AlSn in P-6m2, #187; DFT-r2SCAN; E<sub>f</sub>: 0.3 eV per atom
NbWMoS6 in P3m1; rev-vdW-DF2; E<sub>f</sub>: -1.1 eV per atom